DFT results

Experimentally, NiSi (Pnma) has a work function of 4.82 eV. GGA-PBEsol predicts that B20 nickel monosilicide (001) (P213) (thickness t = 8.9 Å) has a work function φ of 4.79 eV.
GGA-PBEsol predicts that IrCoAl2 (110) (Fm-3m) (thickness t = 4.1 Å) has a work function φ of 4.91 eV.
LDA gives a 2D sheet of titanium(IV) sulfide (P-3m1) (2 ML) a work function φ of 6.08 eV.
AM05 gives TiRh (11-20) (R-3m) (thickness t = 5.9 Å) a work function φ of 3.36 eV.
GGA-PBE gives the (001) surface of MoCo2B4 (Immm) (6.2 Å film) a work function φ of 5.04 eV.
GGA-PBE predicts that the neutral phosphorus vacancy in a sheet of manganese phosphorus trisulfide (30-atom simulation cell) (remark: not the ground state) has a work function φ of 5.19 eV.
GGA-PBE predicts that NiAs-type titanium arsenide (11-20) (thickness t = 3.6 Å) has a work function φ of 4.75 eV.
In the lab, the (10-10) surface of Ru (P63/mmc) shows a work function of 4.6 eV (single crystal, (10-10) face, recommended from several methods). LDA gives hexagonal close-packed ruthenium metal (10-10) (thickness t = 9.3 Å) a work function φ of 5.10 eV.